{"compound": "Ca4InGa2", "space_group": "R-3m, No. 166", "method": "r²SCAN", "permittivity at 633 nm (ε1)": -6.7, "permittivity at 633 nm (ε2)": 17}
{"compound": "Ag5In4", "space_group": "P-1, No. 2", "method": "r²SCAN", "density [g/cm³]": 9.19}
{"compound": "InIrO4", "space_group": "I4_1md, No. 109", "method": "r²SCAN", "formation energy [eV/atom]": -1.18}
{"compound": "Na6P4O10·4H2O", "space_group": "P-1, No. 2", "method": "r²SCAN", "bulk modulus [GPa]": 41}
{"compound": "EuCu5Al7", "space_group": "Imm2, No. 44", "method": "r²SCAN", "formation energy [eV/atom]": -0.34}
{"compound": "MnFeIrGe", "space_group": "Pmn2_1, No. 31", "method": "r²SCAN", "electrons per atom (filled shells, Ge 4s)": 1.4, "band centre from the Fermi level (filled shells, Ge 4s) [eV]": -10.35, "electrons per atom (filled shells, Ge 4p)": 3.2, "band centre from the Fermi level (filled shells, Ge 4p) [eV]": -5.00}
{"compound": "ScTi2Sn", "space_group": "Cmcm", "method": "r²SCAN", "electrons per atom (filled shells, Sn 5p)": 3.5, "band centre from the Fermi level (filled shells, Sn 5p) [eV]": -2.41}
{"compound": "Y4P3Te", "space_group": "P6_3/mmc, No. 194", "method": "r²SCAN", "permittivity at 633 nm (ε1)": 9.6, "permittivity at 633 nm (ε2)": 5.2}
{"compound": "CsGeVI6", "space_group": "C2, No. 5", "method": "r2SCAN+U+rVV10", "magnetisation [T]": 0.058}
{"compound": "C22H38N2O6S2", "space_group": "P-1, No. 2", "method": "r2SCAN+rVV10", "hole mass (along a) [m_e]": 8.6}
{"compound": "RbTl2SeF", "space_group": "P2_1/m, No. 11", "method": "r2SCAN+rVV10", "nearest neighbours (Tl–F) [Å]": 2.36, "nearest neighbours (Rb–F) [Å]": 2.68, "nearest neighbours (Tl–Se) [Å]": 3.01}
{"compound": "ZrNi4Rh", "space_group": "F-43m, No. 216", "method": "r²SCAN", "absorption of a small sphere in water (400 to 700 nm) [μm²/μm³]": 13, "absorption of a small sphere in water (700 to 1350 nm) [μm²/μm³]": 3.7}
{"compound": "TiPdAuZn", "space_group": "F-43m, No. 216", "method": "r²SCAN", "nearest neighbours (Pd–Zn) [Å]": 2.72, "nearest neighbours (Ti–Au) [Å]": 2.72, "nearest neighbours (Ti–Pd) [Å]": 2.72}
{"compound": "Ba2PbTeO6", "space_group": "C2/m, No. 12", "method": "r²SCAN", "distance to the next valence band [eV]": 1.03}
{"compound": "Rb2AlH2F3", "space_group": "Cmmm, No. 65", "method": "r²SCAN", "hole mass (along c) [m_e]": 1.8, "hole mass (along b) [m_e]": 5.1, "hole mass (along a) [m_e]": 6.2}
{"compound": "CuMg6CoO8", "space_group": "P4/mmm, No. 123", "method": "r2SCAN+U", "colour CIELAB (L*)": 30, "colour CIELAB (a*)": 9, "colour CIELAB (b*)": 3, "colour CIELAB (C*)": 9}
{"compound": "Cs2CeI4Br2", "space_group": "C2/m, No. 12", "method": "r2SCAN+rVV10 shifted to the HSE06 gap", "refractive index at 589 nm (nearly perpendicular to the bc plane)": 2.11, "refractive index at 589 nm (at 4° from c)": 2.34, "refractive index at 589 nm (along b)": 2.36}
{"compound": "6H-BaTcO3", "space_group": "P6_3/mmc, No. 194", "method": "r²SCAN", "formation energy [eV/atom]": -2.42}
{"compound": "TiNi3Ga2", "space_group": "P-3m1, No. 164", "method": "r²SCAN", "remark": "metallic, and in good metals electrons carry most of the heat", "bulk over shear modulus": 3.17, "longitudinal sound speed [km/s]": 5.59, "transverse sound speed [km/s]": 2.63, "mean sound speed [km/s]": 2.96, "Debye temperature [K]": 383, "minimum lattice thermal conductivity [W/(m K)]": 1.1}
{"compound": "Mn3Co", "space_group": "P4/mmm, No. 123", "method": "r²SCAN", "site moments (Co) [μB]": 1.74}
{"compound": "TaRhGe", "space_group": "Pnma, No. 62", "method": "r²SCAN", "reflectance (450 nm) [%]": 49, "reflectance (550 nm) [%]": 54, "reflectance (633 nm) [%]": 54, "reflectance (650 nm) [%]": 55}
{"compound": "Zr2Ni2Ga", "space_group": "Immm, No. 71", "method": "r²SCAN", "formation energy [eV/atom]": -0.56}
{"compound": "Y2SiO5", "space_group": "Pnma", "method": "r²SCAN", "bulk modulus [GPa]": 161, "measured": "Y2SiO5 (X2, C2/c): bulk modulus 108 GPa (ceramic)"}
{"compound": "Sr2Pd3Al5", "space_group": "Ibam, No. 72", "method": "r²SCAN", "nearest neighbours (Pd–Al) [Å]": 2.53, "nearest neighbours (Sr–Al) [Å]": 3.24}